Computed values

- P3S2SbY6 (C2/m, #12): r²SCAN bare conduction-electron plasma energy Ep 4.05 eV, lowest principal unscreened plasma frequency 3.81 eV, lowest bulk plasmon energy 16.63 eV, solar-weighted absorptance of an optically thick sample 62 %, light transmittance τv of a 10 nm layer 59 %, spectral width of the indefinite-permittivity range 0.00 eV
- LaO6OsSr2 (P2_1/c, #14): r²SCAN ΔHf -2.7 eV/atom